[optB88-vdW//rev-vdW-DF2] CH3CH(CH3)OH(a) → CH3CH(CH3)O(a) + H(a) on Ru(0001) precovered with 1.3 hexafluoroacetylacetonato ligands/nm², 1.59 nm² cell, hfac: hexafluoroacetylacetonate (remark: the same calculation in rev-vdW-DF2 missed its lab check on clean surfaces' barriers; the barrier may be too high, as the path starts above the reactants' lowest state; any barrier to entering the layer is left out): energy of the transition state relative to the gas-phase reactant = -0.42 eV